{"formula": "IrSn2", "sg": "Fm-3m, cubic", "case": "vanadium-for-Sn substitution, sublattice concentration 1/16", "xc": "PBEsol+DMFT", "largest lasting magnetic moment of any d shell in the paramagnetic regime [μB]": 0.316, "highest instantaneous on-site magnetic moment of the d electrons [μB]": 1.889}
{"formula": "AgCu2GaS4", "sg": "Fmm2, orthorhombic", "xc": "PBEsol+DMFT", "largest lasting magnetic moment of any d shell in the paramagnetic regime [μB]": 0.024, "highest instantaneous on-site magnetic moment of the d electrons [μB]": 0.456, "mass enhancement factor": 1.013}
{"formula": "SrRhAl4Si2", "sg": "P4/mmm", "case": "Ga substituting for Al, 1 in 16", "xc": "PBEsol+DMFT", "largest lasting magnetic moment of any d shell in the paramagnetic regime [μB]": 0.031, "highest instantaneous on-site magnetic moment of the d electrons [μB]": 1.078}
{"formula": "Ag2NiGaF8", "sg": "Cmmm, orthorhombic", "case": "(010) surface, 3.7 Å thin film", "xc": "PBEsol+DMFT", "largest lasting magnetic moment of any d shell in the paramagnetic regime [μB]": 1.893, "highest instantaneous on-site magnetic moment of the d electrons [μB]": 1.922}
{"formula": "NbFe8Al3", "sg": "P3m1, trigonal", "xc": "PBEsol+DMFT", "largest lasting magnetic moment of any d shell in the paramagnetic regime [μB]": 1.194, "highest instantaneous on-site magnetic moment of the d electrons [μB]": 2.085}
{"formula": "RuInO4", "case": "(001) film, about 8 Å thick (on the ordered crystal's own axes)", "xc": "PBEsol+DMFT", "remark": "not the ground state", "largest lasting magnetic moment of any d shell in the paramagnetic regime [μB]": 2.373, "highest instantaneous on-site magnetic moment of the d electrons [μB]": 2.691}
{"formula": "TiFe2Al", "sg": "P4/mmm, tetragonal", "case": "Cd-for-Al substitution, doped with 25% cadmium", "xc": "PBEsol+DMFT", "largest lasting magnetic moment of any d shell in the paramagnetic regime [μB]": 0.488, "highest instantaneous on-site magnetic moment of the d electrons [μB]": 1.745}
{"formula": "MnAuSb", "sg": "F-43m", "xc": "PBEsol+DMFT", "largest lasting magnetic moment of any d shell in the paramagnetic regime [μB]": 4.007, "highest instantaneous on-site magnetic moment of the d electrons [μB]": 4.071}
{"formula": "α-MoB2", "sg": "P6/mmm", "case": "Br substituting for B, 1 in 16", "xc": "PBEsol+DMFT", "largest lasting magnetic moment of any d shell in the paramagnetic regime [μB]": 0.142, "highest instantaneous on-site magnetic moment of the d electrons [μB]": 1.778}
{"formula": "Ti2FeIr", "sg": "Fm-3m, cubic", "xc": "PBEsol+DMFT", "largest lasting magnetic moment of any d shell in the paramagnetic regime [μB]": 0.967, "highest instantaneous on-site magnetic moment of the d electrons [μB]": 1.914}
{"formula": "Co2B", "sg": "I4/mcm", "xc": "PBEsol+DMFT", "largest lasting magnetic moment of any d shell in the paramagnetic regime [μB]": 0.460, "highest instantaneous on-site magnetic moment of the d electrons [μB]": 1.495, "mass enhancement factor": 1.778}
{"formula": "CoIrPt2Si2", "sg": "P-4m2, tetragonal", "xc": "PBEsol+DMFT", "largest lasting magnetic moment of any d shell in the paramagnetic regime [μB]": 0.385, "highest instantaneous on-site magnetic moment of the d electrons [μB]": 1.406, "mass enhancement factor": 1.408}
{"formula": "Fe8Sn", "sg": "I4/mmm, tetragonal", "xc": "PBEsol+DMFT", "largest lasting magnetic moment of any d shell in the paramagnetic regime [μB]": 0.987, "highest instantaneous on-site magnetic moment of the d electrons [μB]": 2.019, "mass enhancement factor": 2.138}
{"formula": "ScNiAlN", "sg": "P4/nmm, tetragonal", "xc": "PBEsol+DMFT", "largest lasting magnetic moment of any d shell in the paramagnetic regime [μB]": 0.065, "highest instantaneous on-site magnetic moment of the d electrons [μB]": 0.945, "mass enhancement factor": 1.183}
{"formula": "TiBi2FeO6", "sg": "R3, rhombohedral", "case": "neutral missing O atom (4-fold site), 30 atoms/cell", "xc": "PBEsol+DMFT", "largest lasting magnetic moment of any d shell in the paramagnetic regime [μB]": 3.837, "highest instantaneous on-site magnetic moment of the d electrons [μB]": 3.868}
{"formula": "epsilon-FeSi", "sg": "P213", "case": "W substituting for Fe, 1 in 16", "xc": "PBEsol+DMFT", "largest lasting magnetic moment of any d shell in the paramagnetic regime [μB]": 0.404, "highest instantaneous on-site magnetic moment of the d electrons [μB]": 1.646}
{"formula": "Hf2VC3", "sg": "I4/mmm", "xc": "PBEsol+DMFT", "largest lasting magnetic moment of any d shell in the paramagnetic regime [μB]": 0.182, "highest instantaneous on-site magnetic moment of the d electrons [μB]": 1.745, "mass enhancement factor": 1.141}
{"formula": "Sr8Ir4Co3Pt", "sg": "R3m", "xc": "PBEsol+DMFT", "largest lasting magnetic moment of any d shell in the paramagnetic regime [μB]": 0.956, "highest instantaneous on-site magnetic moment of the d electrons [μB]": 1.591, "mass enhancement factor": 2.263}
{"formula": "Mg2CrMn3S8", "sg": "R-3m, rhombohedral", "case": "As-for-S substitution (next to 1 Mg and 3 Mn), sublattice concentration 1/16", "xc": "PBEsol+DMFT", "largest lasting magnetic moment of any d shell in the paramagnetic regime [μB]": 4.013, "highest instantaneous on-site magnetic moment of the d electrons [μB]": 4.126}
{"formula": "MnAgAl2", "sg": "P4/mmm", "case": "Re substituting for Mn, 1 in 8", "xc": "PBEsol+DMFT", "largest lasting magnetic moment of any d shell in the paramagnetic regime [μB]": 2.676, "highest instantaneous on-site magnetic moment of the d electrons [μB]": 3.020}
{"formula": "FeCoNi2", "sg": "P4/mmm", "case": "neutral Ni vacancy, 32-atom cell", "xc": "PBEsol+DMFT", "largest lasting magnetic moment of any d shell in the paramagnetic regime [μB]": 2.440, "highest instantaneous on-site magnetic moment of the d electrons [μB]": 2.703}
{"formula": "Sr2CuFeO3S", "sg": "P4/nmm, tetragonal", "case": "(100) surface, 5.8 Å thin film", "xc": "PBEsol+DMFT", "largest lasting magnetic moment of any d shell in the paramagnetic regime [μB]": 4.709, "highest instantaneous on-site magnetic moment of the d electrons [μB]": 4.736}
{"formula": "MnNi5Sb", "sg": "P4/mmm, tetragonal", "case": "neutral Sb-on-Ni antisite (12-fold site), 28 atoms/cell", "xc": "PBEsol+DMFT", "largest lasting magnetic moment of any d shell in the paramagnetic regime [μB]": 3.423, "highest instantaneous on-site magnetic moment of the d electrons [μB]": 3.596}
{"formula": "TiMnSb", "sg": "Pnma, orthorhombic", "xc": "PBEsol+DMFT", "largest lasting magnetic moment of any d shell in the paramagnetic regime [μB]": 2.807, "highest instantaneous on-site magnetic moment of the d electrons [μB]": 3.156}